compound, symmetry, method, remark, hole mass in the heaviest direction [mₑ]
Ba3O5Si, I4/mcm, r2SCAN+rVV10, or more, 50
orthorhombic Ba2In2O5, -, r2SCAN+rVV10, or more, 50
Ca2O3V, P-3m1, r2SCAN+rVV10, or more, 50
SrAl4O7, C2/c, r2SCAN+rVV10, or more, 50